Calculated properties

crystal & space group & system & method & remark & result \\
\hline
Ag₄Cu₃Al & R3m, rhombohedral & - & HSE & doubtful: it includes the strain energy of another functional's geometry & formation energy 0.05 eV per atom \\
Zr₃SiN & Cmcm, orthorhombic & - & LDA & - & electronic DOS in a window of about ±0.2 eV centered on the Fermi energy 0.480 states/eV per atom \\
minium (Pb₃O₄) & - & Hf_Pb (6-fold site), 1/12 substitution & LDA & doubtful: it includes the strain energy of another functional's geometry & substitution energy E_sub -8.02 eV \\
CaB₂C₂ & I4/mcm, tetragonal & - & GW (G0W0 from HSE06) & - & calculated E_gap 1.29 eV \\
Ir₂Si & Pnma, orthorhombic & (100)-oriented surface, film thickness 13.1 Å & TM & - & electron work function 4.93 eV \\
MgHfBi & P4/nmm, tetragonal & - & PET-OMat-S (machine-learned potential) & without LO-TO splitting & highest-frequency Γ mode without LO–TO splitting 229 cm-1 \\
PtPd₈Sn₂ & Immm, orthorhombic & (001)-oriented surface, film thickness 11.8 Å & HISS & - & electron work function 4.91 eV \\
Co₇Ag & P1, triclinic & Cd_Ag, 1/4 substitution & GGA-PBEsol & - & electronic DOS in a window of about ±0.4 eV centered on the Fermi energy 1.007 states/eV per atom; spin polarization around the Fermi energy -59.28 %; total spin moment ms of the cell 44.26 μB; maximum local spin moment 1.658 μB \\
Rh₃Zn & I4/mmm, tetragonal & - & GGA-PBEsol & - & electronic DOS in a window of about ±0.4 eV centered on the Fermi energy 0.870 states/eV per atom \\
Mo₄As₃P & Pm, monoclinic & - & HSEsol & - & calculated E_gap 0.00 eV \\
Li₂SeI₆ & R3̄, rhombohedral & - & LDA & - & electron band mass 0.74 mₑ \\
Ag₂SnBiTe₄ & P2/m, monoclinic & Ag_Sn⁰, 32-atom supercell & r²SCAN & - & average outward displacement of the defect's nearest neighbors -0.015 angstrom; largest displacement of a host atom 0.191 angstrom \\
BaN₆ & P2₁/m, monoclinic & La_Ba, 1/4 substitution & r²SCAN & - & a-axis length 5.339 angstrom; unit-cell parameter b 4.254 angstrom; unit-cell parameter c 9.701 angstrom; average bond length at the dopant site (9 nearest neighbors) 2.720 angstrom; change in cell volume per atom -4.502 % \\
HfRh3In2 & Cmmm & - & GGA-PBEsol & - & calculated E_gap 0.00 eV \\
Ga₂S₃ & Cmc2₁, orthorhombic & two-dimensional structure, number of layers: 2 & mBEEF & - & EA 4.80 eV \\
SrPtGa₃ & I4mm, tetragonal & Au_Pt, 1/5 substitution & HSE & - & electronic DOS in a window of about ±0.4 eV centered on the Fermi energy 0.359 states/eV per atom \\
Fe2CoGe & F-43m & Ru substituting for Ge, 1 in 8 & r²SCAN & - & substitution energy E_sub 0.69 eV \\
ZrIrAs & Imm2, orthorhombic & - & vdW-DF-cx & - & electronic DOS in a window of about ±0.2 eV centered on the Fermi energy 0.390 states/eV per atom \\
ZrCo₄Pd & F4̄3m, cubic & v_Pd⁰, 24-atom simulation cell, with respect to the elemental phases & HSE & doubtful: it includes the strain energy of another functional's geometry & energy of formation 2.28 eV \\
Mg₂IrAl₃ & R3̄m, rhombohedral & Mg_Al⁰, 24-atom simulation cell, with respect to the elemental phases & PET-MAD-S 1.6 (machine-learned potential) & - & energy of formation 0.66 eV \\
NbP2 & C2/m & (110) surface, 6.0 Å film & LDA & doubtful: it includes the strain energy of another functional's geometry & surface energy γ 1.89 J m⁻² \\
V5GaGe2 & C2/c & neutral Ge-on-Ga antisite, 32-atom cell & r²SCAN & - & electronic DOS in a window of about ±0.4 eV centered on the Fermi energy 0.754 states/eV per atom \\
BaPdGe3 & I4mm & (100) surface, 9.1 Å film & r²SCAN & doubtful & electronic DOS in a window of about ±0.2 eV centered on the Fermi energy 0.380 states/eV per atom \\
HfV2O7 & Pa-3 & Ag substituting for V, 1 in 8 & HSE & - & average bond length at the dopant site (4 nearest neighbors) 1.954 angstrom; change in cell volume per atom -3.199 % \\
Co₈N & Fm3̄m, cubic & - & MACE-MPA-0 (machine-learned potential) & without LO-TO splitting & highest-frequency Γ mode without LO–TO splitting 519 cm-1 \\
RaPdO₃ & P6₃mc, hexagonal & Cu_Pd, 1/6 substitution & r²SCAN & - & substitution energy E_sub 0.91 eV \\
TiCo6Al5 & Cmmm & (010) surface, 12.0 Å film & HSE & - & calculated E_gap 0.00 eV \\
TaPt4 & I4/m & (001) surface, 11.7 Å film & PET-MAD-S 1.6 (machine-learned potential) & - & surface energy γ 2.36 J m⁻² \\
Hf₃Rh₂PdAl₃ & P6̄2m, hexagonal & - & GGA-PBEsol & - & V/N 16.7 Å³/atom \\
V₂Mo₂Al₃ & R3̄m, rhombohedral & Ta_Mo, 1/8 substitution & mBEEF & - & electronic DOS in a window of about ±0.4 eV centered on the Fermi energy 0.623 states/eV per atom \\
Pb₂SO₄F₂ & C2/c, monoclinic & (001)-oriented surface, film thickness 16.4 Å & HSE & - & EA 1.46 eV \\
Mo3S5Te & - & sheet & MS0 & doubtful & EA 3.66 eV \\